Mo₄BSi (space group P4/mcc); r²SCAN+SOC; formation energy: -0.30 eV/atom
Cu₄AuPd₅ (space group Amm2); r²SCAN+D3(BJ); formation energy: -0.12 eV/atom
AlZnCa₄ (space group P4/mmm); MACE-MPA-0 (machine-learned potential); formation energy: -0.16 eV/atom
Mg4La2NiAu (space group Amm2); HSE06 (remark: doubtful: it includes the strain energy of another functional's geometry); formation energy: -0.40 eV/atom
ordered PbS₀.₇₅Se₀.₂₅ (space group P2₁/m); MS2 (remark: doubtful: it includes the strain energy of another functional's geometry); formation energy: -0.53 eV/atom
ordered Mg₀.₅Hg₀.₂₅Zn₀.₂₅Se (space group I4̄); PBEsol; formation energy: -0.82 eV/atom
Sn₂AuAg₃S₄Te₂ (space group P1); PBEsol; formation energy: -0.14 eV/atom
AcLaS4 (space group Cm); PBEsol; formation energy: -1.89 eV/atom
NiPt₂Co (space group R3̄m); MACE-MPA-0 (machine-learned potential); formation energy: -0.05 eV/atom
IrAsTe (space group Pca21); rev-vdW-DF2 (remark: doubtful: it includes the strain energy of another functional's geometry); formation energy: -0.40 eV/atom
TlOsOCl₄ (space group C2/m); rVV10; formation energy: -0.98 eV/atom
ordered HfS₀.₂₅Se₁.₅Te₀.₂₅ (space group Cm); rVV10; formation energy: -1.26 eV/atom
Pt6Zn2Pb3Sb (space group Pm); HSE06; formation energy: -0.44 eV/atom
CuNiSrSi (space group R3m); r²SCAN; formation energy: -0.41 eV/atom
Au₂W₅Ta (space group P4̄m2); r²SCAN+SOC (remark: doubtful: it includes the strain energy of another functional's geometry); formation energy: 0.29 eV/atom
ordered Cd₀.₂₅Hg₀.₂₅Zn₀.₅Se (space group Pm); PBEsol; formation energy: -0.49 eV/atom
PtPd3Au2 (space group P4/mmm); PBEsol; formation energy: -0.05 eV/atom
MgTaGe (space group P4/nmm); r²SCAN+SOC; formation energy: -0.29 eV/atom
Pb₅SnSeTe₅ (space group Pm); PET-OMat-S (machine-learned potential); formation energy: -0.41 eV/atom
WTa₂B₂ (space group P4/mbm); WC (remark: doubtful: it includes the strain energy of another functional's geometry); formation energy: -0.70 eV/atom
Co₄LaB₄ (space group P4₂/n); MACE-MPA-0 (machine-learned potential); formation energy: -0.46 eV/atom
Al₁₀Co₄TiTa (space group C2/m); LDA (remark: doubtful: it includes the strain energy of another functional's geometry); formation energy: -0.19 eV/atom
Hg₄Zn₃STe₆ (space group Cm); optPBE-vdW (remark: doubtful: it includes the strain energy of another functional's geometry); formation energy: -0.24 eV/atom
Cd₂Mg₂AsSe₂I (space group P1); r²SCAN; formation energy: -0.88 eV/atom